Computed values

Ag2CdSiSe2Te2 [C2, #5] was studied in SevenNet-0+D3(BJ) (machine-learned potential), where its lowest optical phonon at the zone centre (negative if imaginary) equals 12.66 cm⁻¹.